Relaxed structures from a DFT study of P on W's site in free-standing monolayer 2H-WS2

They can include metastable forms and reference structures, such as a clean host or a free molecule. Learned potentials proposed many of the starting structures, and made any amorphous part.

A slab (PS72W35, charge +2, net moment 1 μB), relaxed in r2SCAN+rVV10:
108
Lattice="19.0199 0 0 -9.5099 16.4717 0 0 0 19" pbc="T T F"
S 0 2.037 7.759
S -1.617 4.679 7.846
S 1.617 4.678 7.847
S 3.186 1.792 7.935
S 15.835 1.791 7.934
S 4.776 4.578 7.932
S 14.244 4.578 7.932
S -3.188 7.354 7.938
S 0 7.372 7.917
S 3.188 7.354 7.938
S 6.351 1.816 7.96
S 9.51 1.821 7.962
S 12.668 1.816 7.96
S 7.93 4.57 7.958
S 11.089 4.57 7.958
S 6.351 7.328 7.959
S 9.51 7.319 7.968
S 12.669 7.328 7.959
S -4.769 10.08 7.977
S -1.593 10.091 7.959
S 1.592 10.091 7.959
S 4.769 10.079 7.977
S 7.93 10.066 7.998
S 11.09 10.066 7.998
S -6.373 12.825 8.025
S -3.181 12.814 7.995
S 0 12.818 7.975
S 3.181 12.814 7.995
S 6.372 12.824 8.025
S 9.51 12.802 8.043
S -4.741 15.523 7.991
S 4.74 15.522 7.99
S -1.586 15.551 7.98
S 1.585 15.551 7.98
S -7.984 15.658 8.194
S 7.982 15.655 8.194
W -1.583 2.847 9.364
W 1.585 2.847 9.366
W 0 5.512 9.442
W 9.51 0.001 9.538
W 12.677 -0.002 9.546
W 4.753 2.748 9.501
W 7.929 2.74 9.525
W 11.091 2.74 9.525
W 14.267 2.748 9.5
W -3.179 5.504 9.479
W 3.178 5.505 9.479
W 6.341 5.492 9.514
W 9.51 5.485 9.526
W 12.679 5.492 9.514
W 4.761 8.237 9.525
W 7.927 8.222 9.541
W 11.093 8.221 9.541
W 14.258 8.237 9.525
W -1.589 8.25 9.502
W 1.589 8.25 9.502
W -3.174 10.977 9.543
W 0 10.984 9.531
W 3.173 10.977 9.543
W -1.58 13.724 9.548
W 1.58 13.724 9.548
W -3.167 16.47 9.546
W 6.339 10.971 9.566
W 9.51 10.95 9.585
W 12.68 10.971 9.566
W -4.76 13.717 9.577
W 4.76 13.716 9.577
W 7.935 13.667 9.644
W 11.084 13.668 9.644
W -6.255 16.45 9.586
W 6.254 16.449 9.586
P 9.509 15.812 9.869
S 0.001 1.68 10.703
S 3.117 1.879 11.027
S 15.904 1.878 11.025
S -1.56 4.579 11.013
S 1.56 4.58 11.013
S 0 7.31 11.045
S 6.332 1.847 11.088
S 9.51 1.834 11.098
S 12.689 1.847 11.088
S 4.744 4.578 11.061
S 7.92 4.572 11.085
S 11.1 4.572 11.084
S 14.275 4.578 11.061
S -3.162 7.314 11.066
S 3.161 7.314 11.066
S 6.334 7.305 11.093
S 9.51 7.299 11.103
S 12.686 7.305 11.093
S -4.746 10.045 11.111
S 4.745 10.044 11.111
S 7.913 10.026 11.129
S 11.106 10.026 11.129
S -1.581 10.055 11.092
S 1.58 10.054 11.092
S -3.155 12.796 11.118
S 0 12.802 11.11
S 3.154 12.796 11.118
S -1.576 15.56 11.107
S 1.576 15.56 11.107
S 9.51 12.731 11.21
S -6.319 12.769 11.165
S 6.318 12.769 11.165
S -7.825 15.532 11.241
S -4.701 15.54 11.153
S 4.7 15.54 11.153
S 7.824 15.531 11.241

A slab (PS72W35, charge +2, net moment 1 μB), relaxed in r2SCAN+rVV10:
108
Lattice="19.0199 0 0 -9.5099 16.4717 0 0 0 19" pbc="T T F"
S 6.346 1.832 7.936
S 9.511 1.83 7.933
S 12.67 1.83 7.937
S -1.592 4.625 7.916
S 1.589 4.632 7.912
S 4.76 4.578 7.937
S 7.925 4.575 7.936
S 11.093 4.576 7.936
S 14.258 4.578 7.939
S -3.175 7.331 7.934
S -0.001 7.336 7.939
S 3.173 7.331 7.936
S 6.341 7.32 7.933
S 9.51 7.317 7.936
S 12.676 7.318 7.932
S -4.749 10.056 7.933
S -1.584 10.066 7.931
S 1.582 10.069 7.931
S 4.749 10.058 7.935
S 7.92 10.057 7.936
S 11.096 10.057 7.937
S -6.305 12.782 7.917
S -3.157 12.802 7.937
S 0.001 12.805 7.931
S 3.155 12.802 7.937
S 6.305 12.786 7.922
S 9.513 12.806 7.947
S -4.704 15.53 7.911
S 4.712 15.536 7.92
S -1.575 15.553 7.934
S 1.575 15.554 7.935
S 0.004 1.84 8.024
S 3.157 1.825 7.955
S 15.854 1.834 7.953
S -7.915 15.559 8.021
S 7.922 15.56 8.025
W 9.509 0.001 9.5
W 4.754 2.743 9.499
W 7.93 2.743 9.5
W 11.089 2.745 9.501
W 14.258 2.743 9.502
W -1.614 2.842 9.502
W 1.601 2.857 9.499
W -3.175 5.506 9.501
W -0.001 5.503 9.501
W 3.174 5.503 9.5
W 6.341 5.496 9.5
W 9.508 5.489 9.5
W 12.676 5.495 9.501
W -1.59 8.246 9.5
W 1.588 8.248 9.5
W 4.758 8.234 9.501
W 7.923 8.23 9.5
W 11.096 8.23 9.5
W 14.259 8.233 9.5
W -6.329 10.969 9.499
W -3.165 10.972 9.499
W -0.002 10.979 9.5
W 3.163 10.973 9.501
W 6.329 10.97 9.501
W 9.507 10.972 9.5
W -7.868 13.654 9.499
W -4.743 13.718 9.499
W -1.573 13.722 9.499
W 1.574 13.723 9.5
W 4.74 13.717 9.502
W 7.871 13.664 9.501
W -6.238 16.429 9.498
W 6.253 16.445 9.503
W -3.158 16.468 9.499
W 3.155 16.468 9.502
P 9.509 16.458 9.518
S 0.005 1.841 10.984
S 3.158 1.824 11.042
S -7.913 15.558 10.984
S 7.922 15.558 10.986
S 6.346 1.832 11.063
S 9.51 1.83 11.068
S 12.669 1.83 11.066
S 15.854 1.835 11.051
S -1.592 4.626 11.086
S 1.589 4.632 11.089
S 4.76 4.577 11.063
S 7.925 4.575 11.064
S 11.092 4.576 11.065
S 14.258 4.579 11.063
S -3.176 7.332 11.067
S -0.001 7.337 11.063
S 3.173 7.331 11.066
S 6.342 7.32 11.068
S 9.51 7.317 11.065
S 12.676 7.318 11.068
S -4.749 10.056 11.066
S -1.584 10.067 11.069
S 1.581 10.069 11.069
S 4.748 10.058 11.067
S 7.92 10.056 11.065
S 11.096 10.057 11.063
S -6.305 12.783 11.082
S -3.157 12.802 11.062
S 0 12.806 11.069
S 3.154 12.802 11.065
S 6.306 12.785 11.082
S 9.515 12.806 11.053
S -4.706 15.531 11.086
S 4.711 15.535 11.084
S -1.576 15.553 11.064
S 1.574 15.554 11.066

A slab (PS72W35, net moment 1 μB), relaxed in r2SCAN+rVV10:
108
Lattice="19.0199 0 0 -9.5099 16.4717 0 0 0 19" pbc="T T F"
S -0.01 2.017 7.781
S 1.608 4.641 7.898
S -1.607 4.668 7.888
S 0 7.367 7.941
S 3.193 1.803 7.977
S 6.351 1.816 7.988
S 9.511 1.823 7.983
S 12.673 1.816 7.976
S 15.838 1.789 7.952
S 4.771 4.574 7.963
S 7.932 4.57 7.978
S 11.094 4.571 7.977
S 14.256 4.578 7.956
S 3.183 7.348 7.956
S 6.349 7.324 7.979
S 9.512 7.32 7.988
S 12.675 7.327 7.98
S -3.184 7.35 7.961
S -4.767 10.082 7.994
S -1.593 10.087 7.977
S 1.586 10.085 7.975
S 4.761 10.074 7.99
S 7.929 10.067 8.01
S 11.091 10.071 8.012
S -6.362 12.834 8.032
S -3.179 12.815 8.008
S -0.004 12.815 7.99
S 3.17 12.807 8.002
S 6.351 12.811 8.025
S 9.511 12.81 8.047
S -4.736 15.535 8.013
S -1.581 15.549 7.994
S 1.577 15.548 7.99
S 4.724 15.517 7.992
S 7.942 15.605 8.172
S -7.981 15.682 8.203
W -1.562 2.816 9.386
W 1.603 2.809 9.437
W 4.759 2.747 9.535
W 7.93 2.743 9.546
W 11.098 2.74 9.541
W 14.271 2.745 9.516
W -3.172 5.508 9.508
W 0.001 5.519 9.471
W 3.175 5.514 9.506
W 6.344 5.489 9.534
W 9.513 5.485 9.543
W 12.683 5.488 9.533
W -4.758 8.241 9.543
W -1.587 8.249 9.524
W 1.587 8.248 9.522
W 4.757 8.237 9.54
W -0.002 10.983 9.546
W 7.926 8.226 9.555
W 11.096 8.227 9.556
W -6.34 10.981 9.575
W -3.171 10.98 9.557
W 3.166 10.974 9.554
W 6.333 10.968 9.574
W 9.508 10.961 9.591
W -4.751 13.721 9.589
W -1.581 13.724 9.562
W 1.578 13.722 9.558
W 4.744 13.71 9.581
W 7.908 13.662 9.635
W 11.095 13.687 9.639
W 6.242 16.441 9.584
W -6.263 16.466 9.606
W -3.151 16.462 9.566
W 0 16.469 9.553
W 3.156 16.461 9.554
P 9.483 15.842 9.812
S 0.028 1.679 10.742
S 15.909 1.864 11.036
S -1.559 4.569 11.033
S 1.572 4.594 11.038
S 6.342 1.839 11.111
S 9.515 1.833 11.111
S 12.694 1.838 11.098
S 3.138 1.883 11.078
S 4.746 4.586 11.084
S 7.925 4.574 11.104
S 11.103 4.571 11.101
S 14.28 4.573 11.081
S -3.162 7.318 11.089
S 0 7.317 11.07
S 3.162 7.32 11.089
S 6.334 7.308 11.106
S 9.512 7.305 11.115
S 12.688 7.307 11.107
S 4.742 10.046 11.121
S 7.915 10.035 11.136
S 11.103 10.039 11.136
S -4.749 10.054 11.123
S -1.581 10.057 11.108
S 1.577 10.055 11.106
S -3.155 12.798 11.132
S -0.001 12.802 11.121
S 3.15 12.792 11.128
S -1.568 15.554 11.126
S 1.574 15.555 11.119
S -6.32 12.784 11.169
S 6.304 12.767 11.167
S 9.51 12.755 11.2
S -7.833 15.548 11.219
S -4.696 15.544 11.165
S 4.692 15.535 11.156
S 7.805 15.522 11.216

A slab (PS72W35, net moment 1 μB), relaxed in r2SCAN+rVV10:
108
Lattice="19.0199 0 0 -9.5099 16.4717 0 0 0 19" pbc="T T F"
S -6.312 12.776 7.832
S 6.312 12.776 7.832
S 9.51 12.758 7.801
S -7.814 15.536 7.787
S -4.689 15.536 7.835
S 4.689 15.537 7.835
S 7.815 15.537 7.787
S 6.334 1.838 7.892
S 9.51 1.834 7.886
S 12.686 1.838 7.891
S 3.12 1.869 7.942
S 15.899 1.87 7.941
S 4.743 4.578 7.913
S 7.921 4.573 7.895
S 11.099 4.573 7.895
S 14.276 4.579 7.913
S -3.164 7.322 7.907
S 0 7.321 7.924
S 3.164 7.322 7.907
S 6.334 7.309 7.891
S 9.51 7.306 7.883
S 12.686 7.309 7.891
S 7.916 10.038 7.863
S 11.104 10.038 7.863
S -4.746 10.051 7.876
S -1.579 10.058 7.89
S 1.58 10.058 7.89
S 4.746 10.051 7.876
S -3.151 12.794 7.867
S 0 12.802 7.875
S 3.151 12.794 7.867
S -1.57 15.554 7.874
S 1.57 15.554 7.874
S -1.568 4.592 7.955
S 1.568 4.591 7.956
S -0.001 1.705 8.229
P 9.511 15.855 9.194
W 7.925 8.227 9.443
W 11.095 8.227 9.443
W -6.335 10.974 9.424
W -3.168 10.977 9.442
W 3.169 10.977 9.442
W 6.336 10.975 9.424
W 9.51 10.962 9.409
W -4.744 13.715 9.413
W -1.578 13.723 9.437
W 1.578 13.723 9.437
W 4.744 13.715 9.413
W 7.917 13.676 9.364
W 11.104 13.675 9.364
W -6.247 16.442 9.404
W 6.248 16.443 9.404
W -3.152 16.462 9.437
W 0 16.469 9.444
W 3.152 16.462 9.437
W 4.752 2.744 9.47
W 7.926 2.742 9.453
W 11.094 2.742 9.453
W 14.267 2.744 9.469
W -3.174 5.514 9.487
W 0 5.522 9.522
W 3.174 5.513 9.487
W 6.34 5.489 9.463
W 9.51 5.486 9.454
W 12.68 5.489 9.463
W -4.758 8.24 9.456
W 4.758 8.24 9.455
W -1.588 8.25 9.473
W 1.588 8.25 9.473
W 0 10.984 9.451
W -1.578 2.823 9.578
W 1.577 2.823 9.579
S -7.949 15.64 10.815
S 7.95 15.642 10.814
S 3.178 1.796 11.027
S 6.348 1.817 11.015
S 9.51 1.824 11.013
S 12.672 1.817 11.015
S 15.841 1.796 11.026
S 4.766 4.574 11.035
S 7.928 4.57 11.019
S 11.091 4.57 11.019
S 14.254 4.574 11.035
S 6.347 7.325 11.017
S 9.51 7.32 11.01
S 12.673 7.325 11.017
S -3.183 7.35 11.037
S 3.184 7.35 11.037
S -4.763 10.078 11.006
S -1.589 10.086 11.021
S 1.589 10.086 11.021
S 4.763 10.078 11.006
S 7.929 10.069 10.988
S 11.091 10.069 10.988
S -6.354 12.822 10.971
S -3.172 12.81 10.993
S 0 12.815 11.008
S 3.172 12.81 10.993
S 6.354 12.822 10.97
S 9.51 12.811 10.954
S -4.723 15.524 10.997
S -1.578 15.549 11.005
S 1.578 15.549 11.005
S 4.723 15.524 10.996
S -1.607 4.658 11.101
S 1.607 4.659 11.101
S 0 7.368 11.054
S 0 2.028 11.213

A slab (PS72W35, charge +1), relaxed in r2SCAN+rVV10:
108
Lattice="19.0199 0 0 -9.5099 16.4717 0 0 0 19" pbc="T T F"
S -0.014 2.04 7.769
S 15.854 1.777 7.939
S 1.611 4.648 7.88
S 14.254 4.576 7.942
S -1.612 4.692 7.864
S 0 7.37 7.929
S 3.185 7.35 7.944
S 3.185 1.804 7.976
S 6.351 1.816 7.979
S 9.51 1.821 7.972
S 12.673 1.815 7.962
S 4.775 4.57 7.952
S 7.932 4.569 7.968
S 11.094 4.57 7.966
S 6.351 7.324 7.967
S 9.512 7.319 7.976
S 12.673 7.327 7.969
S -3.188 7.354 7.951
S -4.77 10.083 7.985
S -1.596 10.089 7.967
S 1.586 10.086 7.965
S 4.763 10.074 7.979
S 7.929 10.066 8.001
S 11.09 10.07 8.003
S -6.37 12.838 8.031
S -3.183 12.816 8.002
S -0.007 12.815 7.981
S 3.167 12.804 7.994
S 6.356 12.81 8.023
S 9.51 12.81 8.043
S -4.737 15.533 8.006
S 1.574 15.548 7.983
S 4.711 15.506 7.978
S -1.586 15.55 7.989
S 7.929 15.608 8.173
S -7.985 15.699 8.204
W 1.606 2.836 9.437
W -1.544 2.851 9.357
W 9.508 -0.001 9.546
W 4.762 2.745 9.529
W 7.931 2.742 9.538
W 11.098 2.738 9.53
W 14.276 2.74 9.499
W -3.176 5.505 9.496
W -0.001 5.519 9.458
W 3.179 5.513 9.493
W 6.345 5.491 9.524
W 9.513 5.484 9.533
W 12.685 5.488 9.522
W 1.588 8.249 9.511
W 4.759 8.236 9.529
W 7.928 8.224 9.545
W 11.095 8.224 9.547
W 14.257 8.241 9.534
W -1.589 8.251 9.513
W -3.175 10.979 9.55
W -0.004 10.983 9.537
W 3.167 10.972 9.545
W 3.158 16.464 9.545
W 6.332 10.965 9.566
W 9.507 10.958 9.585
W 12.678 10.979 9.569
W -4.754 13.723 9.586
W -1.583 13.724 9.556
W 1.574 13.72 9.551
W 4.742 13.707 9.574
W 7.917 13.66 9.637
W 11.08 13.687 9.641
W 6.229 16.41 9.571
W -6.262 16.452 9.602
W -3.157 16.466 9.561
P 9.486 15.846 9.847
S 0.031 1.723 10.759
S 15.928 1.852 11.002
S -1.558 4.576 11.025
S 1.575 4.611 11.034
S 6.344 1.842 11.107
S 9.517 1.833 11.104
S 12.699 1.842 11.087
S 3.134 1.883 11.069
S 4.748 4.586 11.075
S 7.926 4.575 11.095
S 11.105 4.57 11.09
S 14.28 4.565 11.068
S -3.165 7.318 11.076
S 0 7.317 11.058
S 3.164 7.321 11.077
S 6.335 7.308 11.097
S 9.512 7.302 11.107
S 12.686 7.305 11.099
S 4.741 10.042 11.113
S 7.914 10.031 11.129
S 11.103 10.034 11.129
S -4.751 10.052 11.116
S -1.583 10.057 11.099
S 1.577 10.054 11.097
S -3.157 12.796 11.127
S -0.003 12.8 11.115
S 3.146 12.788 11.121
S -1.57 15.555 11.119
S 1.573 15.556 11.11
S 9.509 12.744 11.204
S -6.325 12.782 11.164
S 6.304 12.762 11.162
S -7.831 15.545 11.231
S -4.696 15.541 11.166
S 4.681 15.527 11.153
S 7.787 15.52 11.223

A slab (PS72W35, charge +1, net moment 2 μB), relaxed in r2SCAN+rVV10:
108
Lattice="19.0199 0 0 -9.5099 16.4717 0 0 0 19" pbc="T T F"
S 0.002 2.018 7.771
S 3.199 1.796 7.941
S 15.823 1.795 7.94
S 4.773 4.581 7.942
S 14.249 4.581 7.941
S -1.611 4.664 7.867
S 1.614 4.665 7.868
S -3.184 7.35 7.946
S 0.001 7.369 7.927
S 3.186 7.35 7.947
S 6.352 1.816 7.967
S 9.51 1.822 7.968
S 12.67 1.816 7.965
S 7.931 4.57 7.964
S 11.09 4.57 7.964
S 6.349 7.325 7.968
S 9.51 7.318 7.975
S 12.672 7.326 7.967
S -4.766 10.078 7.983
S -1.59 10.087 7.966
S 1.591 10.087 7.966
S 4.767 10.077 7.983
S 7.93 10.064 8.001
S 11.091 10.064 8.001
S -6.366 12.822 8.022
S -3.181 12.813 7.997
S 0 12.817 7.979
S 3.182 12.813 7.997
S 6.367 12.821 8.021
S 9.51 12.799 8.041
S -4.745 15.528 7.994
S 4.746 15.527 7.993
S -1.584 15.55 7.981
S 1.584 15.55 7.981
S -7.988 15.65 8.189
S 7.991 15.648 8.19
W -1.588 2.817 9.379
W 1.59 2.818 9.38
W 9.51 0 9.54
W 7.928 2.74 9.531
W 11.093 2.74 9.53
W 4.757 2.752 9.508
W 14.264 2.751 9.507
W -3.175 5.506 9.489
W 0.001 5.515 9.454
W 3.176 5.507 9.491
W 6.342 5.489 9.521
W 9.511 5.484 9.532
W 12.68 5.489 9.52
W -1.587 8.247 9.511
W 1.588 8.247 9.511
W 4.759 8.237 9.532
W 7.926 8.222 9.546
W 11.095 8.222 9.546
W 14.262 8.237 9.531
W -3.171 10.977 9.546
W 0 10.985 9.535
W 3.172 10.977 9.546
W -1.581 13.725 9.549
W 1.582 13.725 9.549
W -3.162 16.465 9.548
W 3.164 16.465 9.547
W 6.34 10.972 9.567
W 9.51 10.951 9.585
W 12.681 10.972 9.567
W -4.759 13.717 9.577
W 4.76 13.717 9.577
W 7.927 13.665 9.637
W 11.094 13.666 9.636
W -6.261 16.466 9.588
W 6.262 16.464 9.588
P 9.51 15.812 9.836
S 0.001 1.651 10.7
S 3.129 1.88 11.042
S 15.892 1.88 11.041
S -1.559 4.569 11.018
S 1.56 4.57 11.019
S 6.333 1.842 11.092
S 9.511 1.833 11.099
S 12.688 1.842 11.091
S 4.745 4.581 11.07
S 7.922 4.571 11.091
S 11.1 4.571 11.09
S 14.277 4.58 11.069
S -3.161 7.314 11.075
S 0 7.311 11.056
S 3.162 7.314 11.076
S 6.334 7.305 11.098
S 9.511 7.301 11.106
S 12.688 7.305 11.097
S -4.745 10.047 11.113
S 4.746 10.047 11.114
S 7.915 10.029 11.13
S 11.106 10.029 11.13
S -1.579 10.055 11.096
S 1.58 10.056 11.096
S -3.156 12.798 11.119
S 0.001 12.805 11.11
S 3.157 12.798 11.119
S 4.706 15.544 11.15
S -1.574 15.558 11.11
S 1.576 15.558 11.109
S 9.51 12.738 11.202
S -6.316 12.771 11.164
S 6.317 12.771 11.164
S -7.835 15.53 11.228
S -4.705 15.544 11.151
S 7.834 15.529 11.229

A slab (PS72W35, charge +1), relaxed in r2SCAN+rVV10:
108
Lattice="19.0199 0 0 -9.5099 16.4717 0 0 0 19" pbc="T T F"
S 0.012 2.045 7.773
S 3.163 1.782 7.942
S 4.764 4.58 7.945
S -1.611 4.654 7.883
S 1.611 4.695 7.868
S -3.186 7.354 7.946
S -0.001 7.375 7.932
S 6.346 1.82 7.964
S 9.509 1.826 7.973
S 12.668 1.82 7.979
S 15.836 1.808 7.976
S 7.925 4.574 7.967
S 11.087 4.573 7.969
S 14.244 4.574 7.953
S 6.346 7.33 7.97
S 9.507 7.322 7.976
S 12.668 7.327 7.968
S 3.186 7.358 7.954
S -4.763 10.077 7.98
S -1.587 10.09 7.966
S 1.594 10.093 7.968
S 4.768 10.087 7.985
S 7.929 10.073 8.002
S 11.09 10.069 8
S -6.356 12.814 8.022
S -3.168 12.808 7.994
S 0.006 12.819 7.981
S 3.181 12.82 8.001
S 6.368 12.841 8.03
S 9.509 12.814 8.04
S -4.712 15.511 7.979
S 4.734 15.536 8.005
S -1.575 15.552 7.983
S 1.584 15.555 7.989
S -7.928 15.612 8.171
S 7.98 15.7 8.201
W -1.605 2.842 9.438
W 1.544 2.856 9.362
W 9.51 0.003 9.546
W 4.742 2.745 9.502
W 7.921 2.742 9.532
W 11.088 2.746 9.538
W 14.258 2.749 9.529
W -3.18 5.518 9.495
W -0.001 5.524 9.462
W 3.175 5.51 9.499
W 6.334 5.492 9.523
W 9.506 5.488 9.534
W 12.674 5.494 9.525
W 4.762 8.245 9.535
W 7.924 8.228 9.547
W 11.091 8.228 9.545
W 14.26 8.24 9.53
W -1.59 8.254 9.513
W 1.588 8.256 9.515
W -3.168 10.976 9.546
W 0.003 10.987 9.538
W -3.159 16.468 9.546
W 12.665 -0.001 9.561
W -6.334 10.969 9.566
W 3.173 10.984 9.55
W 6.34 10.983 9.568
W 9.511 10.963 9.584
W -4.743 13.711 9.574
W -1.575 13.724 9.551
W 1.581 13.728 9.556
W 4.752 13.727 9.584
W 7.938 13.691 9.639
W 11.102 13.665 9.635
W -6.231 16.414 9.572
W 6.259 16.454 9.6
P 9.532 15.85 9.844
S -0.031 1.733 10.766
S 3.091 1.856 11.005
S -1.577 4.616 11.036
S 1.558 4.583 11.029
S 6.321 1.845 11.089
S 9.502 1.837 11.104
S 12.675 1.846 11.107
S 15.886 1.884 11.068
S 4.739 4.57 11.071
S 7.915 4.574 11.091
S 11.093 4.579 11.095
S 14.27 4.59 11.077
S -3.166 7.325 11.079
S -0.002 7.323 11.061
S 3.164 7.323 11.079
S 6.333 7.309 11.1
S 9.507 7.307 11.107
S 12.683 7.312 11.098
S -4.743 10.047 11.114
S 7.916 10.039 11.128
S 11.105 10.035 11.129
S -1.578 10.059 11.098
S 1.582 10.062 11.101
S 4.75 10.057 11.117
S -3.147 12.793 11.121
S 0.002 12.805 11.116
S 3.156 12.801 11.127
S -1.574 15.56 11.111
S 1.569 15.56 11.119
S 9.51 12.749 11.202
S -6.306 12.767 11.16
S 6.324 12.786 11.162
S -7.789 15.524 11.221
S -4.682 15.531 11.153
S 4.694 15.544 11.165
S 7.83 15.549 11.227

A slab (PS72W35, charge +1, net moment 2 μB), relaxed in HSE06:
108
Lattice="18.9535 0 0 -9.4768 16.4142 0 0 0 19" pbc="T T F"
S 0.001 2.009 7.774
S 3.193 1.787 7.948
S 15.762 1.787 7.945
S -1.607 4.648 7.871
S 1.608 4.648 7.873
S 14.197 4.567 7.947
S 0.001 7.344 7.935
S 6.33 1.809 7.976
S 9.476 1.816 7.977
S 12.623 1.809 7.973
S 4.756 4.567 7.951
S 7.902 4.555 7.974
S 11.05 4.555 7.972
S -3.174 7.326 7.954
S 3.174 7.325 7.956
S 6.326 7.301 7.979
S 9.476 7.294 7.986
S 12.627 7.302 7.976
S -4.75 10.044 7.992
S 4.75 10.043 7.994
S 7.901 10.03 8.012
S 11.051 10.03 8.011
S -1.585 10.053 7.975
S 1.586 10.053 7.976
S -6.346 12.779 8.031
S -3.172 12.77 8.007
S 0 12.773 7.989
S 3.172 12.769 8.007
S 6.346 12.778 8.031
S 9.477 12.753 8.05
S -4.731 15.475 8.004
S -1.579 15.496 7.991
S 1.578 15.495 7.99
S 4.731 15.474 8.001
S -7.976 15.603 8.209
S 7.978 15.602 8.208
W -1.585 2.806 9.375
W 1.584 2.805 9.377
W 9.477 0 9.545
W 4.742 2.744 9.512
W 7.9 2.731 9.535
W 11.054 2.731 9.533
W 14.212 2.743 9.508
W -3.164 5.486 9.491
W 0 5.493 9.455
W 3.164 5.486 9.494
W 6.319 5.471 9.527
W 9.477 5.466 9.537
W 12.635 5.471 9.524
W -1.582 8.218 9.515
W 1.582 8.218 9.516
W 4.742 8.208 9.538
W 14.211 8.209 9.535
W 0 10.946 9.541
W 7.897 8.194 9.552
W 11.056 8.194 9.551
W -3.161 10.939 9.551
W 3.161 10.939 9.552
W 6.317 10.935 9.573
W 9.477 10.913 9.59
W 12.636 10.935 9.572
W 7.903 13.617 9.641
W 11.05 13.617 9.641
W -4.745 13.671 9.582
W -1.577 13.677 9.555
W 1.577 13.677 9.554
W 4.745 13.671 9.582
W -6.24 16.409 9.594
W -3.152 16.407 9.553
W 3.153 16.407 9.55
W 6.241 16.409 9.591
P 9.478 15.776 9.844
S -0.001 1.612 10.678
S 3.117 1.878 11.039
S 15.836 1.878 11.036
S -1.553 4.547 11.013
S 1.552 4.548 11.015
S 6.311 1.837 11.092
S 9.478 1.827 11.099
S 12.644 1.837 11.089
S 4.727 4.565 11.07
S 7.894 4.556 11.091
S 11.061 4.555 11.09
S 14.227 4.565 11.066
S -3.15 7.287 11.074
S -0.001 7.282 11.054
S 3.149 7.287 11.076
S 6.311 7.28 11.099
S 9.477 7.276 11.107
S 12.644 7.279 11.097
S -4.729 10.012 11.113
S -1.575 10.019 11.096
S 1.574 10.019 11.097
S 4.729 10.013 11.115
S 7.887 9.994 11.132
S 11.067 9.994 11.13
S -3.146 12.753 11.119
S 0 12.76 11.111
S 3.147 12.754 11.119
S -1.569 15.504 11.11
S 1.571 15.504 11.109
S -6.296 12.728 11.165
S 6.296 12.729 11.165
S 9.477 12.692 11.202
S -7.814 15.478 11.226
S -4.69 15.491 11.152
S 4.691 15.492 11.15
S 7.814 15.479 11.225

A slab (PS72W35, charge +1), relaxed in HSE06:
108
Lattice="18.9535 0 0 -9.4768 16.4142 0 0 0 19" pbc="T T F"
S -0.011 2.026 7.772
S 15.797 1.764 7.936
S 1.608 4.625 7.881
S 14.207 4.562 7.94
S -1.603 4.678 7.861
S 0.001 7.345 7.929
S 3.176 7.325 7.944
S 3.185 1.798 7.976
S 6.332 1.809 7.982
S 9.478 1.815 7.974
S 12.63 1.808 7.962
S 4.762 4.556 7.953
S 7.908 4.553 7.969
S 11.057 4.554 7.967
S -3.175 7.328 7.953
S 6.331 7.299 7.969
S 9.481 7.295 7.978
S 12.63 7.303 7.97
S 4.747 10.039 7.982
S 7.903 10.032 8.005
S 11.052 10.037 8.007
S -4.754 10.051 7.988
S -1.59 10.055 7.969
S 1.58 10.052 7.967
S -6.352 12.799 8.036
S -3.175 12.775 8.005
S -0.008 12.772 7.984
S 3.157 12.759 7.997
S 6.336 12.764 8.028
S 9.478 12.765 8.047
S 4.695 15.449 7.98
S -4.728 15.484 8.014
S -1.581 15.497 7.992
S 1.569 15.493 7.986
S 7.905 15.547 8.182
S -7.987 15.669 8.226
W -1.532 2.84 9.343
W 1.613 2.817 9.434
W 9.475 -0.001 9.544
W 4.751 2.739 9.527
W 7.906 2.734 9.535
W 11.061 2.729 9.527
W 14.228 2.734 9.492
W -3.162 5.483 9.49
W 0.002 5.499 9.453
W 3.169 5.496 9.488
W 6.326 5.472 9.521
W 9.482 5.466 9.53
W 12.643 5.469 9.518
W -1.582 8.222 9.509
W 1.584 8.219 9.507
W 4.743 8.207 9.526
W 7.902 8.196 9.543
W 11.059 8.196 9.544
W 14.209 8.213 9.531
W -3.164 10.943 9.548
W -0.004 10.945 9.535
W 3.156 10.933 9.543
W 1.57 13.672 9.549
W 3.15 16.406 9.542
W -6.32 10.944 9.567
W 6.311 10.925 9.566
W 9.475 10.92 9.585
W 7.892 13.609 9.64
W 11.036 13.644 9.643
W -4.741 13.679 9.585
W -1.578 13.677 9.554
W 4.727 13.659 9.574
W 6.208 16.349 9.568
W -6.251 16.406 9.604
W -3.145 16.41 9.56
P 9.443 15.805 9.866
S 0.04 1.692 10.737
S 15.877 1.845 10.988
S -1.546 4.551 11.014
S 1.572 4.591 11.023
S 0.002 7.289 11.049
S 6.326 1.837 11.1
S 9.486 1.828 11.096
S 12.658 1.837 11.078
S 3.132 1.886 11.068
S 14.234 4.549 11.059
S 4.734 4.575 11.067
S 7.901 4.561 11.087
S 11.069 4.555 11.082
S -3.151 7.29 11.067
S 3.153 7.294 11.069
S 6.314 7.282 11.09
S 9.481 7.277 11.1
S 12.645 7.279 11.091
S -4.734 10.018 11.109
S -1.577 10.021 11.092
S 1.571 10.017 11.089
S 4.724 10.006 11.107
S 7.887 9.994 11.124
S 11.067 9.999 11.123
S 3.135 12.743 11.115
S -3.147 12.754 11.12
S -0.003 12.756 11.109
S -1.564 15.502 11.113
S 1.568 15.502 11.103
S 4.665 15.473 11.147
S -6.305 12.741 11.159
S 6.282 12.715 11.158
S 9.478 12.697 11.201
S -7.816 15.498 11.228
S -4.684 15.492 11.159
S 7.757 15.46 11.223
